DFT results

With DFT (PBEsol), we obtain for a (11-20)-oriented surface of hexagonal Sc₂TeS in P6₃/mmc (thickness t = 5.7 Å) an average DOS within approximately ±0.4 eV of the Fermi level of 0.568 states/eV per atom. With r2SCAN meta-GGA, we obtain for hexagonal Sr₃RhIn₃Sn₂ in P-62m a cell parameter a of 7.777 angstrom, a c-axis length of 4.750 angstrom, a volumetric mass density of 6.324 g/cm³, an average nearest-neighbor distance ⟨d_NN⟩ of 3.040 angstrom and a shortest interatomic distance d_min of 2.960 angstrom. Calculations on beta-Ga₂Se₃ in Cc with HSE06 hybrid DFT yield a formation enthalpy of -0.70 eV atom⁻¹. In experiments on Ga2Se3 (phase not stated), the formation enthalpy is -406 kJ/mol (298 K, emf cell). With r2SCAN meta-GGA, we obtain for cubic Mg₃ZrIr₄ in Im-3m an average DOS within approximately ±0.4 eV of the Fermi level of 0.313 states/eV per atom. Calculations on Hf substituting for Y in YWB4 in Pbam (1 in 8) with r2SCAN meta-GGA yield a cell parameter a of 6.005 angstrom, a b-axis lattice constant of 11.62 angstrom, a c-axis length of 3.608 angstrom, an average distance from the dopant site to its 18 nearest neighbors of 2.810 angstrom and a volume change per atom of -1.029 %. Calculations on a substitutional P impurity at the O site (PO) (next to 2 Ca and 3 Ti) in orthorhombic CaTi₂O₄ in Cmcm (1 of 24 replaced) with MACE-MPA-0 (machine-learned potential) yield a ΔE_sub of 6.34 eV. Calculations on hexagonal Ba₃Mg₃In₂Ge in P-62m with HSE06 hybrid DFT yield a computed bandgap energy of 0.00 eV. Calculations on a (010)-oriented surface of orthorhombic CaO₂ in Pna2₁ (thickness t = 5.4 Å) with DFT (PBEsol) yield a CBM depth below vacuum of 1.34 eV. With DFT (PBEsol), we obtain for monoclinic Ca₂Rh₂Sb in C2/c a lowest zone-center optical phonon frequency (negative if imaginary) of 83.88 cm⁻¹. Calculations on Pt4Pd4Bi in I4/mmm with r²SCAN+SOC yield an average DOS within approximately ±0.4 eV of the Fermi level of 0.907 states/eV per atom. With DFT (PBEsol), we obtain for a (110) film of AuBi (about 10 Å thick, with Ag for the outermost Au) an average nearest-neighbor distance ⟨d_NN⟩ of 2.851 angstrom, a thickness between the outermost atoms of 8.234 angstrom and a nearest-neighbour separation between a substitutional atom and the host film of 2.921 angstrom. With HISS, we obtain for the (010) surface of GdO2 in C2/m (7.8 Å film) a CBM depth below vacuum of 0.96 eV. With DFT (PBEsol), we obtain for the (101) surface of InGaTe2 in I4/mcm (13.0 Å film) an average nearest-neighbor distance ⟨d_NN⟩ of 2.749 angstrom, a film thickness t from the outermost nuclear positions of 11.61 angstrom and a shortest interatomic distance d_min of 2.488 angstrom. Calculations on a substitutional Nb impurity at the Ta site (NbTa) in tetragonal Ta₂MoMn in P4/mmm (1 of 16 replaced) with N12 (remark: doubtful: it includes the strain energy of another functional's geometry) yield a ΔE_sub of 0.18 eV. With DFT (PBEsol), we obtain for a (100)-oriented surface of tetragonal V₅GaAl₂ in I4/mmm (thickness t = 5.5 Å) an average DOS within approximately ±0.2 eV of the Fermi level of 0.896 states/eV per atom. Calculations on a (100)-oriented surface of monoclinic TlFeS₂ in C2/m (thickness t = 15.1 Å) with mBEEF (remark: not the ground state; doubtful) yield a computed bandgap energy of 0.00 eV. Calculations on the (11-20) surface of LaAuSi in P-6m2 (8.6 Å film) with r2SCAN meta-GGA yield an average DOS within approximately ±0.2 eV of the Fermi level of 0.508 states/eV per atom. With r2SCAN meta-GGA, we obtain for the (11-20) surface of Mn2Fe5Co in P-6m2 (3.7 Å film) a magnetic moment per atom of 3.13 μ_B/atom. With optPBE-vdW, we obtain for a neutral B interstitial defect (Bᵢ) in tetragonal Au₂Ag in I4/mmm (calculated in a cell of 27 atoms) an average DOS within approximately ±0.4 eV of the Fermi level of 0.302 states/eV per atom. With r2SCAN meta-GGA, we obtain for a substitutional Ca impurity at the In site (CaIn) in antiperovskite Ti₃InN (1 of 8 replaced) (remark: doubtful: the moment doesn't fit the electron count, so bands are partly filled on this k-mesh) a total spin moment per cell of 1.511 Bohr magnetons and a maximum site-projected spin moment of 0.306 Bohr magnetons. With HSE06 hybrid DFT, we obtain for a (001)-oriented surface of tetragonal TlIO₄ in I4₁/a (thickness t = 12.6 Å) a computed direct gap E_g,dir of 3.903 eV. With HSE06 hybrid DFT, we obtain for a neutral missing Bi atom (VBi) in tetragonal BaCuBiAs in P4/nmm (32-atom cell, chemical potentials of the pure elements) (remark: doubtful: it includes the strain energy of another functional's geometry) a defect formation energy of 0.64 eV. With r²SCAN+rVV10+SOC, we obtain for a nanosheet of monoclinic TiSnTaS₆ in Cm (1 layer thick) an average DOS within approximately ±0.2 eV of the Fermi level of 0.289 states/eV per atom. Calculations on a nanosheet of monoclinic Sr₂SnI₆ in C2/m (1 layer thick) with r²SCAN+rVV10 yield a VBM depth below vacuum of 6.34 eV. Calculations on hexagonal LaCo in P6₃/mmc with SOGGA yield an average DOS within approximately ±0.4 eV of the Fermi level of 0.825 states/eV per atom, a spin polarization P close to the Fermi level of -5.12 % and a maximum site-projected spin moment of 0.699 Bohr magnetons. Calculations on a (111)-oriented surface of cubic Ba₂Sr₆Au in Fm-3m (thickness t = 21.1 Å) with r2SCAN meta-GGA yield a computed bandgap energy of 0.00 eV. With DFT (PBEsol), we obtain for a neutral missing vanadium atom (Va_V) (16-fold site) in rhombohedral Ti₂V₁₁ in R-3m (52-atom cell, V-rich growth conditions) a defect formation energy of 4.74 eV. Calculations on a substitutional F impurity at the S site (FS) (site 2 of 6) in rhombohedral Hg₂Zn₅S₆Te in R3m (1 of 18 replaced) with r2SCAN meta-GGA (remark: doubtful: the moment doesn't fit the electron count, so bands are partly filled on this k-mesh) yield a total spin moment per cell of 0.556 Bohr magnetons and a maximum site-projected spin moment of 0.043 Bohr magnetons. Calculations on NiAs-type NiPo with r2SCAN meta-GGA yield an average DOS within approximately ±0.2 eV of the Fermi level of 0.559 states/eV per atom and an average band velocity magnitude at E_F of 5.669 10⁵ m/s. Calculations on a substitutional Se impurity at the S site (SeS) (site 2 of 2) in monoclinic Rb₂Ag₂GeS₄ in C2/c (1 of 16 replaced) with HSE06 hybrid DFT yield a cell parameter a of 7.715 angstrom, a b-axis lattice constant of 22.62 angstrom, a c-axis length of 6.408 angstrom, an average distance from the dopant site to its 2 nearest neighbors of 2.495 angstrom and a volume change per atom of 0.850 %. With rSCAN, we obtain for PdIn2 in I4/mcm an average DOS within approximately ±0.4 eV of the Fermi level of 0.398 states/eV per atom. Calculations on Sr4ZnHg3O8 in R-3m with DFT-LDA (remark: doubtful: it includes the strain energy of another functional's geometry) yield a formation enthalpy of -2.04 eV atom⁻¹.